a free-standing (101) film of 6 cation layers cut from anatase (I41/amd) TiO2 (2×1 cell, bare, doped with 1 Si for Ti per 39 Å² cell, dopants in the second cation layer) was studied in r2SCAN+rVV10 (remark: not checked against measurements), where its mean CN_eff(Si) equals 5.9, its average length of the bonds formed by silicon equals 1.798 angstrom, its average net Bader charge per Si atom equals 3.25 e and its mean Δ(bond vector) far from dopants equals 0.01 angstrom.